DFT (r2SCAN) run on MgZnO2 (#26), Ag substitutional on Mg (Ag_Mg), chemically ordered alloy (remark: the spin is unsure) finished: no. of unpaired electrons for defect charge +1 = 2, no. of unpaired electrons for defect charge 0 = 1, no. of unpaired electrons for defect charge -1 = 0.0, Ag local moment for q = +1 (PAW sphere) = 0.53 Bohr magnetons, Ag local moment for q = 0 (PAW sphere) = 0.36 Bohr magnetons
r2SCAN+rVV10 run on B1 PbSe, P in an interstitial position (P_i) (remark: the spin is unsure; a lower state may be missing) finished: no. of unpaired electrons for defect charge +3 = 0.0, no. of unpaired electrons for defect charge +1 = 0.0, no. of unpaired electrons for defect charge 0 = 1, no. of unpaired electrons for defect charge -1 = 0.0
DFT (r2SCAN) run on orthorhombic Ta3N5, Sc substitutional on Ta (Sc_Ta), Wyckoff 4c, CN = 6 (N), d_avg = 2.08 Å (remark: a lower state may be missing) finished: no. of unpaired electrons for defect charge -2 = 0.0
DFT (r2SCAN) run on Zn4SeS3 (P-43m), C on Zn's site, an ordered alloy finished: no. of unpaired electrons for defect charge +2 = 0.0, no. of unpaired electrons for defect charge +1 = 1, no. of unpaired electrons for defect charge 0 = 0.0, no. of unpaired electrons for defect charge -1 = 1, no. of unpaired electrons for defect charge -2 = 0.0, C local moment for q = +1 (PAW sphere) = 0.42 Bohr magnetons
DFT (r2SCAN) run on InAl3P4 (#215), C substitutional on Al (C_Al), chemically ordered alloy finished: no. of unpaired electrons for defect charge +1 = 0.0, no. of unpaired electrons for defect charge 0 = 1, no. of unpaired electrons for defect charge -1 = 0.0, C local moment for q = 0 (PAW sphere) = 0.33 Bohr magnetons
DFT (r2SCAN) run on ferroelectric LiNbO3 (#161), Co substitutional on Nb (Co_Nb) finished: no. of unpaired electrons for defect charge +5 = 3, no. of unpaired electrons for defect charge +4 = 0.0, no. of unpaired electrons for defect charge +3 = 1, no. of unpaired electrons for defect charge +1 = 3, no. of unpaired electrons for defect charge -3 = 3
r2SCAN+rVV10 run on rhombohedral Bi2Te3, Re substitutional on Bi (Re_Bi) (remark: the spin is unsure) finished: no. of unpaired electrons for defect charge +1 = 3, no. of unpaired electrons for defect charge 0 = 2, Re local moment for q = +1 (PAW sphere) = 2.25 Bohr magnetons, Re local moment for q = 0 (PAW sphere) = 1.60 Bohr magnetons
DFT (r2SCAN) run on rhombohedral LaAlO3 (#167), B substitutional on O (B_O) (remark: the spin is unsure) finished: no. of unpaired electrons for defect charge +5 = 0.0, no. of unpaired electrons for defect charge +3 = 0.0, no. of unpaired electrons for defect charge +2 = 1, no. of unpaired electrons for defect charge -1 = 2, no. of unpaired electrons for defect charge -2 = 1, no. of unpaired electrons for defect charge -3 = 0.0
DFT (r2SCAN) run on Al7BN8 (Cm), interstitial K, an ordered alloy (remark: a lower state may be missing) finished: no. of unpaired electrons for defect charge +1 = 0.0
DFT (r2SCAN) run on YAG (Y3Al5O12) (#230), Ag in an interstitial position (Ag_i) (remark: the spin is unsure; a lower state may be missing) finished: no. of unpaired electrons for defect charge +3 = 0.0, no. of unpaired electrons for defect charge +2 = 1, no. of unpaired electrons for defect charge +1 = 0.0, Ag local moment for q = +2 (PAW sphere) = 0.38 Bohr magnetons
DFT (r2SCAN) run on zinc-blende AlP (#216), Ag substitutional on Al (Ag_Al) (remark: the spin is unsure) finished: no. of unpaired electrons for defect charge +1 = 3, no. of unpaired electrons for defect charge -1 = 1, no. of unpaired electrons for defect charge -2 = 0.0, Ag local moment for q = +1 (PAW sphere) = 0.34 Bohr magnetons
DFT (r2SCAN) run on HfZrO4 (#65), Li substitutional on Zr (Li_Zr) finished: no. of unpaired electrons for defect charge +2 = 1, no. of unpaired electrons for defect charge +1 = 0.0, no. of unpaired electrons for defect charge -2 = 1, no. of unpaired electrons for defect charge -3 = 0.0, Li local moment for q = +2 (PAW sphere) = 0.00 Bohr magnetons